- Sr3CdF8 (Pm-3m): GGA-PBE average electron effective mass 0.59 m₀
- TaVO5 (Pm): r²SCAN (remark: doubtful) average electron effective mass 1.28 m₀
- Ga3Sc2AlPN5 (P3), +3% biaxial strain in the (11-20) plane: GGA-PBEsol average electron effective mass 0.41 m₀
- ordered Sc₀.₄In₀.₄Al₀.₂N (C2/m, No. 12), +1.5% [010] uniaxial strain, lateral dimensions fixed: GGA-PBEsol average electron effective mass 0.53 m₀
- ordered Mg₀.₅Zn₀.₅O (P3m1, No. 156), (0001) biaxial strain, ε = +0.8%: GGA-PBE average electron effective mass 0.26 m₀
- LiCuS (P6₃/mmc, No. 194): r²SCAN average electron effective mass 0.21 m₀
- cubic KCdF3 (Pm-3m): r2SCAN+D4 average electron effective mass 0.47 m₀
- ordered Ba₀.₅Sr₀.₅ZrO₃ (Amm2, No. 38), +2.4% [001] uniaxial strain, lateral dimensions fixed: r²SCAN average electron effective mass 0.56 m₀
- BaCaTi2O6 (Amm2): GGA-PBEsol average electron effective mass 0.78 m₀
- CsCu2Br3 (Cmcm): GGA-PBE average electron effective mass 0.33 m₀
- ordered Na₀.₅Li₀.₅BiO₃ (R3, No. 146): WC average electron effective mass 0.52 m₀
- NaCO2 (P21/c): GLLB-SC average electron effective mass 3.27 m₀
- ScLuAl₂S₆ (P2₁/c, No. 14): rVV10 average electron effective mass 1.36 m₀
- In2Al2As3Sb (Pm): r²SCAN average electron effective mass 0.07 m₀
- α-PbO2-type TiO₂: GGA-PBEsol (remark: doubtful) average electron effective mass 1.95 m₀; vs measured: TiO2 (anatase, I41/amd): electron mass 1 m_e (single crystal)
- Sr2TiZrO6 (P4/mmm), on the lattice of Sr2HfZrO6: PBE+U (remark: doubtful) average electron effective mass 0.96 m₀
- KCaBr2I (Pmma): AM05 average electron effective mass 0.36 m₀
- Sn₃SSe₅ (R3, No. 146), (0001) biaxial strain, ε = -0.75%: PBE+D3 average electron effective mass 0.33 m₀
- defect chalcopyrite HgGa₂S₄, uniaxial [001] strain of -1%: GGA-PBEsol average electron effective mass 0.19 m₀
- ordered Mg₀.₂₅Cd₀.₂₅Zn₀.₅S (P3m1, No. 156), uniaxial [112̄0] strain of +1.5%: PBE+D3(BJ)+U average electron effective mass 0.20 m₀
- Al₃B₅N₈ (Cm, No. 8), uniaxial [100] strain of +1%: GLLB-SC average electron effective mass 0.43 m₀
- Cs₂SiF₆ (Fm3̄m, No. 225), lattice parameters set to Cs₂GeF₆ values: GGA-PBEsol average electron effective mass 0.51 m₀
- Ge₂Si (I4̄m2, No. 119), under biaxial strain of +2% in the (110) plane, other dimensions fixed: GFN1-xTB (tight binding) (remark: doubtful: the gap is so narrow that the bands may be inverted) average electron effective mass 0.32 m₀
- Bi4PO4Cl (C2/m): GGA-PBE average electron effective mass 0.20 m₀